Simulation summary

[transition-state theory with Eckart tunneling on PBE0-D3(BJ)//ωB97X-D3(BJ)] gas-phase reaction of the precursor Rh(hfac)(CO)2 with the co-reactant SiH2Cl2, giving Rh(SiH2Cl)(hfac)Cl(CO)2 by oxidative addition, hfac: hexafluoroacetylacetonate (remark: the same calculation in ωB97M-V missed its lab check on rates; may be far slower at low pressure): log10 of the high-pressure-limit rate constant (cm³ molecule⁻¹ s⁻¹) at 100 °C = -28.1, log10 of the high-pressure-limit rate constant (cm³ molecule⁻¹ s⁻¹) at 200 °C = -25.4, log10 of the high-pressure-limit rate constant (cm³ molecule⁻¹ s⁻¹) at 300 °C = -23.7, log10 of the high-pressure-limit rate constant (cm³ molecule⁻¹ s⁻¹) at 400 °C = -22.4
[ωB97M-V//ωB97X-D3(BJ)] the gas-phase protolysis Ni(CH2CHCH2)Cp + (CH3)3CNH2 → Ni((CH3)3CNH)Cp + CH3CHCH2: Eckart tunneling correction factor at 100 °C for the highest transition state on the triplet path = 4.7, Eckart tunneling correction factor at 200 °C for the highest transition state on the triplet path = 2.5, Eckart tunneling correction factor at 300 °C for the highest transition state on the triplet path = 1.8, Eckart tunneling correction factor at 400 °C for the highest transition state on the triplet path = 1.5
[PBEsol on HSE06 geometries] wurtzite GaN [P63mc, hexagonal], Mn-S pair (MnGa–SN), charge +1, spin 2, about Cs symmetry, nucleus: Ga with 4 N at 1.93 to 1.96 Å, 2.95 Å from the atom with the most spin: nuclear quadrupole coupling constant (NQCC) of gallium-69 = -7.00 MHz, Voronoi spin population of the atom = 0.011 electrons
[r2SCAN+rVV10] acetylacetone (enol) adsorbed on 4H-SiC(000-1), with one H on each top C atom, coverage 1.02 per nm², intact: adsorbate net charge from Bader analysis = -0.01 e, adsorption-induced vacuum level shift = -0.14 eV
[PBEsol ΔSCF on r2SCAN geometries] monoclinic HfO2 [P21/c, monoclinic], Ti-N pair (Ti_Hf–N_i), charge +1, atom: O with 1 N at 1.44 Å, 2 Hf at 2.15 to 2.39 Å and 1 Ti at 2.17 Å, 1.4 Å from the defect (remark: such values missed their lab check): O 1s BE shift referenced to the same crystallographic site in the pristine host = 2.31 eV, O 1s core-level binding energy shift relative to the average over O sites in the perfect crystal = 2.07 eV
[PBEsol] niobium impurity at the CSL Σ3 (112)[1-10] symmetric tilt boundary in face-centred cubic copper, 0.63 nm² per solute atom (remark: only its sign in r2SCAN was checked against measurements): ΔW_sep per solute atom (Rice-Wang), as-cleaved solute site, negative for embrittlement = 0.42 eV
[PBE0-D3(BJ)/SMD//B3LYP-D4] aqueous cleavage of the Ge-O bond of GeH2(GeH3)-OH (a cluster model of germanium) by acid hydrolysis with H3O⁺, associative attack at 1 molar etchant, with 3 more water molecules included explicitly (remark: this method missed its lab check): relative Gibbs energy of the pre-reactive complex (25 °C, separated reactants as zero) = 10.9 kJ mol⁻¹, ΔG of the adduct intermediate with respect to the separate reactants at 25 °C = 22.3 kJ mol⁻¹, free energy of the product complex with respect to the isolated reactants at 25 °C = 15.1 kJ mol⁻¹
[r2SCAN on HSE06 geometries] C [Fd-3m], Au on C's site, charge -2, spin 1/2, about Cs symmetry, nucleus: C with 3 C at 1.48 to 1.49 Å and 1 Au at 1.92 Å, with the most spin: Voronoi spin population of the atom = 0.316 electrons
[r²SCAN] hexagonal AlTi2N [P63/mmc, hexagonal], Ga diffusing interstitially (remark: not checked against measurements): migration barrier within the (001) plane = 0.21 eV, upper limit on the migration energy for diffusion in all three dimensions = 8.47 eV, formation energy of the highest transition state for Ga migration, referenced to bulk Ga = 1.77 eV
[rev-vdW-DF2] Al(C2H5)2(dmap) adsorbed on Al-terminated Ni2Al3(10-11), dmap: 1-dimethylamino-2-propoxide: intra-adsorbate C–O bond length = 1.44 Å, longest C–N bond in the adsorbed species = 1.49 Å
[CCSD(T) with measured sublimation enthalpies and rev-vdW-DF2's formation energy of the solid] deposition of MoSi2(s) from MoBr4(g) and 12 SiH2Cl2(g), releasing 8 SiHCl3(g), 2 SiBr2(g) and 8 H2(g): change in enthalpy on reaction, ΔH, at 298 K = -2.48 eV
[rev-vdW-DF2//r2SCAN+rVV10] CH4 adsorbed on Ge(110)-(1×1)-H with monolayer H termination of the top Ge atoms, coverage 0.74 × 10¹⁴ cm⁻², molecular state (remark: not checked against measurements): E_ads (negative for stable adsorption) = -0.10 eV
[HSE06-D3(BJ)] β-Si3N4(0001) with 6.0 OH and 6.0 NH per nm², band of the Si-O stretch of O bonded to Hf and Si (mixed with the Hf-O stretch of O bonded to Hf and Si; one mode per cell) at the reacting site after the step O-H* + HfCl4 → O-HfCl3* + HCl, 1.5 nm² cell (remark: not checked against measurements; the product may have lower forms): I_IR per cell (E ⊥ surface) = 360 km/mol
[ωB97M-V/SMD//B3LYP-D4] second transition state in the aqueous cleavage of the Si-O bond of SiF-O at a corner of the prism Si6O9, on the edge between its two triangles, whose other corners bear H (a cluster model of SiO2) by acid hydrolysis with H3O⁺, 3 further explicit waters, etchant at 1 mol/L, associative path; at this point: Si-O forms: Wiberg bond index of the Si–O bond to the leaving group = 0.67, intrinsic atomic orbital (IAO) charge on the Si center = 1.93 e, IAO partial charge of the leaving oxygen atom = -1.01 e, Wiberg index of the developing Si···O bond = 0.06
[r2SCAN + T-matrix and Boltzmann transport] c-In2O3, Ca on the In site (CaIn), In(C2) site, q = +1, without phonon-carrier scattering, n_def = 1e20 cm⁻³ (remark: this method missed its lab check on dopants that give free carriers; the defect's scattering is probably a little low): κ_lat at room temperature with the defect modeled as a pure force-constant perturbation = 10.9 W/m-K
[HSE06 on r2SCAN geometries] a-InGaZnO (In:Ga:Zn = 1:2:1), Zn atom (bonded to 4 O; 2.70 Å from the defect) at interstitial H (charge -1; as H on metal; nearest metals Ga at 1.6 Å, Ga at 2.7 Å, Zn at 2.7 Å, Zn at 3.0 Å and Zn at 3.3 Å) (remark: such values missed their lab check; a learned potential made the glass; usually not the lowest form at this charge): zinc-67 quadrupolar coupling C_Q = -11.5 MHz
[r²SCAN] excess helium atom in a-Ti42Si8N50, in one cell, at the most stable site, with nearby atoms Ti 2.34, N 2.48, N 2.56, N 2.57, Ti 2.57, N 2.69 Å away, without zero-point energy (remark: not checked against measurements; a learned potential made the glass): solution energy at the most stable site per atom, relative to He gas = 0.48 eV
[r2SCAN+rVV10 with HSE06 band edges] B3 AlSb, Re on the Al site (ReAl), atoms exchanged with reservoirs of the pure elements (remark: not checked against measurements): formation energy with the Fermi level at midgap = 3.96 eV, most stable charge state with the Fermi level at midgap = 0.00 e
[r²SCAN] Si-doped InAlP2 (P-4m2, 6.25% of Al sites substituted, 6.8×10²⁰ cm⁻³), ordered alloy, periodic dopants (q = 0, site sym. -42m), undoped r2SCAN cell (remark: not checked against measurements): mean bond distance between the silicon atom and its first neighbours = 2.307 Å, displacement Δr of Si relative to the host lattice site = 0.00 Å, mean radius R_1 of the replaced atom's first coordination shell in the dopant-free host = 2.389 Å
[HSE06] ZrHfO4 [Pc, monoclinic], Al-W pair (AlZr–WHf), polar orthorhombic phase, Hf and Zr in alternate (001) planes, charge -3, spin 1, about C1 symmetry, nucleus: O with 1 Al at 1.83 Å, 1 W at 2.09 Å and 1 Zr at 2.12 Å, 2.09 Å from the atom with the most spin: isotropic ¹⁷O HFCC = -4.79 MHz, electron–nuclear dipolar coupling constant T for ¹⁷O (A∥ = A_iso + 2T) = -4.55 MHz, Voronoi spin population of the atom = 0.102 electrons, net s-electron spin within the atom's projector augmented-wave sphere = 0.001 electrons, p-orbital spin population in the atom's PAW sphere = 0.045 electrons
[RPBE//rev-vdW-DF2] adsorbed SiH3Cl → adsorbed SiH2Cl + adsorbed H on Ni/Si-terminated NiSi(111) bearing 1.9 acac ligands per nm², 1.54 nm² cell, acac: acetylacetonate (remark: getting through the layer probably has a higher barrier; the reactant is unbound in this method, so this means little): forward activation barrier from the adsorbed reactant = 0.28 eV
[r2SCAN+rVV10] free-standing defect-free H-phase WSe2 monolayer with one Mn adatom, at 4% biaxial tensile strain (remark: not checked against measurements; a trap on the path costs more to leave; assumes that the spin changes freely): through-sheet diffusion barrier from where the atom lands = 0.79 eV
[r2SCAN+rVV10] one O atom on free-standing graphene with a single C vacancy whose 3 rim atoms are replaced by N (remark: r2SCAN+rVV10 missed the one such barrier measured; bonds of the sheet break open): permeation barrier across the sheet relative to the landing site = 2.49 eV, relative energy ΔE at the permeation TS (vs. free atom) = -0.40 eV, transition-state energy for crossing the sheet vs. ½ O2 = 2.41 eV, transition-state energy for passing through, relative to an adatom on the pristine sheet = 1.40 eV
[r2SCAN+rVV10] bare Mo(110), gain peak (mostly the antisymmetric deformation of CH3 bonded to three Mo) in the infrared difference spectrum (after less before, reacting groups only, field normal to the surface, 20 cm-1 line width) of the step AlMe3 → AlMe2* + Me*, 1.1 nm² cell (remark: not checked against measurements; the product may have lower forms): IR intensity gained per cell (single-line equivalent at equal height) = 1.5 km/mol